We ran DFT-PBEsol on MoCrO₆ (space group P4/mmm) and found that its atomic volume is 12.6 Å³/atom.
When In₅BAs₆ (space group Pm) (biaxial ε∥ = +1%, (001) plane) is calculated with PET-OMAD-S (machine-learned potential), the atomic volume is 25.8 Å³/atom.